Within r2SCAN+rVV10, amorphous Zn70Si30 oxide (remark: a learned potential made the glass) is found to have a mass density of 4.355 g/cm^3, an E of 81.7 GPa, an average number of nearest neighbors per cation of 4.15, a mean nearest-neighbour bond distance of 1.878 Å and a formation energy E_f of -2.12 eV atom⁻¹. Within r²SCAN, non-crystalline BaAlHfOx (Ba:Al:Hf = 39:31:30) (remark: a learned potential made the glass) is found to have a total dielectric constant (electronic + ionic) of 12.5. Within r2SCAN+rVV10, amorphous Pb26Al17Bi12Te45 oxide (remark: a learned potential made the glass) is found to have a mass density of 6.333 g/cm^3, an E of 38.5 GPa, an average number of nearest neighbors per cation of 4.53, a mean nearest-neighbour bond distance of 2.151 Å and a formation energy E_f of -1.53 eV atom⁻¹. Within r²SCAN, a-Zr–Cu–Ni–Ta (53 at.% Zr, 20 at.% Cu, 16 at.% Ni and 11 at.% Ta) (remark: a learned potential made the glass) is found to have a mass density of 8.218 g/cm^3, a mean coordination number of 12.3, a mean nearest-neighbour bond distance of 2.960 Å and a formation energy E_f of -0.0683 eV atom⁻¹. non-crystalline InZnSnGaOx (In:Zn:Sn:Ga = 43:30:14:13) was studied in r2SCAN with HSE06's shift (remark: a learned potential made the glass), where its RI at 633 nm equals 2.069. non-crystalline Ge–As–Te (33 at.% Ge, 9 at.% As and 58 at.% Te) was studied in r2SCAN with HSE06's shift (remark: a learned potential made the glass), where its RI at 1550 nm equals 4.539. Within r2SCAN with HSE06's shift, non-crystalline SiBaOx (Si:Ba = 83:17) (remark: a learned potential made the glass) is found to have a computed Tauc bandgap Eg of 6.36 eV and a RI at 633 nm of 1.538. non-crystalline Ge–Sb–Te–Se (23 at.% Ge, 18 at.% Sb, 48 at.% Te and 11 at.% Se) was studied in r2SCAN with HSE06's shift (remark: a learned potential made the glass; this method failed a lab check: Tauc gap, between like materials), where its computed Tauc bandgap Eg equals 0.676 eV. non-crystalline SiBAlMgOx (Si:B:Al:Mg = 64:24:7:5) was studied in r2SCAN+rVV10 (remark: a learned potential made the glass), where its mass density equals 2.168 g/cm^3, its E equals 53.0 GPa, its average number of nearest neighbors per cation equals 3.79, its mean nearest-neighbour bond distance equals 1.610 Å and its formation energy E_f equals -2.87 eV atom⁻¹. non-crystalline Ag–Sb–Te–Se (20 at.% Ag, 16 at.% Sb, 38 at.% Te and 26 at.% Se) was studied in r2SCAN+rVV10 (remark: a learned potential made the glass), where its mass density equals 6.243 g/cm^3, its E equals 28.3 GPa, its mean coordination number equals 3.57, its mean nearest-neighbour bond distance equals 2.793 Å and its formation energy E_f equals -0.0343 eV atom⁻¹. amorphous Al64Zr24Si12 oxynitride with 39% N was studied in r²SCAN (remark: a learned potential made the glass), where its total dielectric constant (electronic + ionic) equals 13.4. Within r2SCAN with HSE06's shift, non-crystalline AlHfZrOx (Al:Hf:Zr = 54:32:14) (remark: a learned potential made the glass) is found to have a computed Tauc bandgap Eg of 5.63 eV and a RI at 633 nm of 1.905. Within r2SCAN with HSE06's shift, amorphous As37S39Se24 (remark: a learned potential made the glass; this method failed a lab check: Tauc gap, between like materials) is found to have a computed Tauc bandgap Eg of 1.86 eV. non-crystalline HfZrTaLuOx (Hf:Zr:Ta:Lu = 30:30:28:12) was studied in r²SCAN (remark: a learned potential made the glass), where its total dielectric constant (electronic + ionic) equals 19.4. Within r2SCAN with HSE06's shift, non-crystalline TiAlGeOx (Ti:Al:Ge = 64:31:5) (remark: a learned potential made the glass) is found to have a computed Tauc bandgap Eg of 4.14 eV and a RI at 633 nm of 2.181. amorphous Ge21Se44Te35 was studied in r2SCAN with HSE06's shift (remark: a learned potential made the glass), where its RI at 1550 nm equals 3.123. non-crystalline AlTiOx (Al:Ti = 76:24) was studied in r2SCAN with HSE06's shift (remark: a learned potential made the glass), where its computed Tauc bandgap Eg equals 4.36 eV and its RI at 633 nm equals 1.876. Within r²SCAN, non-crystalline HfAlSiNbOx (Hf:Al:Si:Nb = 50:21:18:11) (remark: a learned potential made the glass) is found to have a total dielectric constant (electronic + ionic) of 14.3. amorphous Hf62Si38 oxynitride with 20% N was studied in r2SCAN with HSE06's shift (remark: a learned potential made the glass), where its computed Tauc bandgap Eg equals 4.38 eV and its RI at 633 nm equals 2.022. amorphous In40Ga38Zn22 oxide was studied in r2SCAN+rVV10 (remark: a learned potential made the glass), where its mass density equals 6.062 g/cm^3, its E equals 110 GPa, its average number of nearest neighbors per cation equals 4.95, its mean nearest-neighbour bond distance equals 2.033 Å and its formation energy E_f equals -1.83 eV atom⁻¹. Within r2SCAN+rVV10, non-crystalline gallium indium zinc oxide (Ga0.36In0.32Zn0.32O1.34) (remark: a learned potential made the glass) is found to have a mass density of 5.806 g/cm^3, an E of 101 GPa, an average number of nearest neighbors per cation of 4.74, a mean nearest-neighbour bond distance of 2.015 Å and a formation energy E_f of -1.78 eV atom⁻¹. Within r²SCAN, non-crystalline Si0.534C0.318N0.148:H (12 at.% H, density 2.690 g/cm³) (remark: a learned potential made the glass) is found to have a total dielectric constant (electronic + ionic) of 10.5. non-crystalline ZrBaAlOx (Zr:Ba:Al = 75:14:11) was studied in r2SCAN with HSE06's shift (remark: a learned potential made the glass), where its computed Tauc bandgap Eg equals 5.22 eV and its RI at 633 nm equals 2.080. Within r2SCAN with HSE06's shift, non-crystalline La-Al-Sr-O-N (cation ratio La:Al:Sr = 53:29:18, N/(N+O) = 0.16) (remark: a learned potential made the glass) is found to have a computed Tauc bandgap Eg of 3.39 eV and a RI at 633 nm of 2.033. non-crystalline Ge–As–Se (11.5 at.% Ge, 34 at.% As and 54.5 at.% Se) was studied in HSE (remark: a learned potential made the glass), where its computed gap without tail states equals 2.21 eV. non-crystalline Si-Ca-O-N (cation ratio Si:Ca = 69:31, N/(N+O) = 0.32) was studied in r2SCAN with HSE06's shift (remark: a learned potential made the glass), where its computed Tauc bandgap Eg equals 5.53 eV and its RI at 633 nm equals 1.746. Within r2SCAN with HSE06's shift, non-crystalline SiZrMgOx (Si:Zr:Mg = 80:15:5) (remark: a learned potential made the glass) is found to have a computed Tauc bandgap Eg of 5.93 eV and a RI at 633 nm of 1.572. non-crystalline Si-Al-O-N (cation ratio Si:Al = 63:37, N/(N+O) = 0.24) was studied in r2SCAN+rVV10 (remark: a learned potential made the glass), where its mass density equals 2.685 g/cm^3, its E equals 129 GPa, its average number of nearest neighbors per cation equals 4.09, its mean nearest-neighbour bond distance equals 1.721 Å and its formation energy E_f equals -2.51 eV atom⁻¹. Within r²SCAN, non-crystalline SiPTiOx (Si:P:Ti = 50:25:25) (remark: a learned potential made the glass) is found to have a total dielectric constant (electronic + ionic) of 6.37. non-crystalline As–Sb–Te (13 at.% As, 32 at.% Sb and 55 at.% Te) was studied in r²SCAN (remark: a learned potential made the glass), where its total dielectric constant (electronic + ionic) equals 42.0. Within r²SCAN, non-crystalline TaSiTiOx (Ta:Si:Ti = 64:19:17) (remark: a learned potential made the glass) is found to have a total dielectric constant (electronic + ionic) of 14.4. Within r²SCAN, non-crystalline Si0.892N0.108:H (7 at.% H, density 2.191 g/cm³) (remark: a learned potential made the glass) is found to have a total dielectric constant (electronic + ionic) of 14.7.